Calculated properties

Within r²SCAN, TaRuAgNi intermetallic (Pmmm) is found to have an electron-phonon coupling constant λ of 0.097 and an electrons' mean free path at 300 K of 30.84 nm.

Within HSE, MgTiN2 (magnesium titanium nitride) (R-3m) is found to have a calculated band gap of 1.31 eV.